Calculated properties

Crystal, Case, Theory, Remark, "Binding energy of the Ir 4f7/2 photoemission line (zero at the Fermi level, calibrated using one measured line) [eV]", Ir 4f7/2 binding energy shift relative to the substrate peak [eV]
clean Ir(111), "surface Ir atom (bonded to 9 Ir, and to Ga of the adsorbate; level with the adsorbate-free surface's top heavy atom) beside intact adsorbed GaCl3, 0.98 nm⁻² coverage", PBEsol ΔSCF on r2SCAN+rVV10 geometries, "its lab check passed, but had no case like this; at best metastable, as a reacted form is lower", 60.43, -0.38